Calculated properties

1. protolytic ligand substitution of AlH(CH3)2(g) with (CH3)3CNH2(g) that produces Al((CH3)3CNH)(CH3)2(g) and releases H2(g): ωB97M-V//ωB97X-D3(BJ) Eckart tunneling factor at the highest transition state (100 °C) 1.4, Eckart tunneling factor at the highest transition state (200 °C) 1.3, Eckart tunneling factor at the highest transition state (300 °C) 1.2, Eckart tunneling factor at the highest transition state (400 °C) 1.1